formula  space group  functional  formation energy from the elements [eV per atom]  observed
hexagonal TmRh3B2  P6/mmm, No. 191  r²SCAN  -0.8  -
triclinic Y10Mg11In12O44  P-1, No. 2  r²SCAN  -2.8  -
tetragonal Lu5Pt2Sn  I4/mcm, No. 140  r²SCAN  -1.0  -
rhombohedral ZnAl2Rh2O7  R3m, No. 160  r²SCAN  -2.0  -
monoclinic CuSe2Cl  P2_1/c, No. 14  r2SCAN+rVV10  -0.4  -
triclinic Tl2Sn3O7  P-1, No. 2  r²SCAN  -1.5  -
trigonal DySiTe3  P-31m, No. 162  r²SCAN  -0.8  -
rhombohedral TlCuSc2Se4  R3m, No. 160  r2SCANh  -1.4  -
CoRh3Ir2P3  Pmmm  r²SCAN  -0.6  -
monoclinic ordered Sn0.5Ge0.5S  P2_1/m, No. 11  rev-vdW-DF2  -0.4  -
LiZnVO4  Cmcm  r²SCAN  -2.3  -
K2Yb5Si12  P-4m2  r2SCAN+rVV10  -0.5  -
cubic Ag3VTe4  P-43m, No. 215  r2SCAN+rVV10  -0.1  -
monoclinic ordered In0.5Al0.5I2  C2/m, No. 12  HSE06+D3  -0.6  -
Mn(CN)2  C2/m  r2SCAN+rVV10  0.3  Mn(CN)2 (Pn-3m): formation enthalpy 60.7 kJ/mol (single crystal, 298 K)
Y2NiCu  Fm-3m  r²SCAN  -0.3  -
Ba2SrTeO6  C2/m  r²SCAN  -2.6  -
orthorhombic YNiIn2  Cmcm, No. 63  r²SCAN  -0.5  -
orthorhombic Mo4TcP5  Amm2, No. 38  r²SCAN  -0.7  -
rhombohedral ThPI  R-3m, No. 166  rev-vdW-DF2  -1.2  -
BaCu2  P6/mmm  GGA-PBE  0.0  -
rhombohedral GdHBr  R-3m, No. 166  r2SCAN+rVV10  -1.4  -
cubic CaGa2O4 (calcium gallate)  Fd-3m, No. 227  r²SCAN  -2.4  -
IrTe2  Pnma  r²SCAN  -0.3  -